{"compound": "Ge2CN4", "space_group": "Aea2", "system": "on the lattice of Si2CN4", "method": "MS0", "calculated minimum direct band gap [eV]": 4.374}
{"compound": "Zn2SiO4", "space_group": "I-42m", "system": "at 12 GPa", "method": "DFT (LDA)", "calculated minimum direct band gap [eV]": 3.518, "experiment": "Zn2SiO4 (willemite, R-3) at ambient pressure: band gap = 5.4 eV"}
{"compound": "LaLiSTe", "space_group": "R-3m", "system": "+0.75% biaxial strain in the (10-10) plane", "method": "DFT (LDA)", "calculated minimum direct band gap [eV]": 2.313}
{"compound": "rhombohedral YCd₂SbO₆", "space_group": "R3", "system": "same cell size and shape as YCd₂BiO₆", "method": "evGW0@r2SCAN", "calculated minimum direct band gap [eV]": 3.489}